First-principles data

Crystal; Symmetry; Case; Method; Remark; Surface energy γ [J/m2]
ZrNbSb; I4/mmm; (001) surface; DFT (r2SCAN); -; 1.02
As2TeSe2; P21/c; (010) surface; DFT (r2SCAN); -; 0.06
Er-Rh-In compound Er3Rh2In3; P-62m, no. 189; (21-31) surface plane; DFT (r2SCAN); -; 1.23
antiperovskite Co3InN; -; (310) surface plane; DFT (r2SCAN); -; 1.52
Ag2HgSnTe3S; Cm, no. 8; (001) surface plane; DFT (r2SCAN); may be polar; 0.53
A15 Mo3Sn; Pm-3n; (211) surface; DFT (r2SCAN); -; 2.32
V5Si3; I4/mcm; (301) surface; DFT-PBEsol; -; 2.90
scandium titanium arsenide (ScTiAs); P4/nmm, no. 129; (001) surface plane; DFT-PBEsol; -; 1.26
titanium telluride (Ti5Te4); I4/m, no. 87; (110) surface plane; r2SCAN+rVV10; -; 0.49
manganese palladium germanide (MnPd7Ge2); I4/mmm, no. 139; (001) surface plane; DFT (r2SCAN); -; 1.44
yttrium dodecaboride; Fm-3m, no. 225; (111) surface plane; r2SCAN+rVV10; -; 3.30
ruthenium zinc boride (Ru2Zn2B); Cmcm, no. 63; (010) surface plane; DFT (r2SCAN); -; 1.18
Mn-Fe-Ga compound MnFeGa2; I4/mmm, no. 139; (100) surface plane; DFT (r2SCAN); -; 1.45
Y-Ni-Tl compound Y12Ni6Tl; Im-3, no. 204; (211) surface plane; DFT (r2SCAN); -; 1.20
Nb3Ge2; P4/mbm; (221) surface; DFT (r2SCAN); -; 1.75
Sr-Pd-Ga compound Sr2Pd12Ga7; P-6, no. 174; (10-10) surface plane; DFT (r2SCAN); -; 1.14